At the r2SCAN meta-GGA level, Si₁₃C₃ in #6 shows a density of states N(E) averaged over approximately EF ± 0.4 eV of 0.082 states/eV per atom. According to DFT (PBE), Sn3Si11C2 in Cm has a density of states N(E) averaged over approximately EF ± 0.4 eV of 0.186 states/eV per atom. According to r2SCAN meta-GGA, Cd₅TiY₃Si₆ in #157 has a density of states N(E) averaged over approximately EF ± 0.4 eV of 0.289 states/eV per atom. According to PBE+D3(BJ), Bi substituting for Sn in NbSnTe4 in P2/m (1 in 4) has a density of states N(E) averaged over approximately EF ± 0.4 eV of 0.507 states/eV per atom.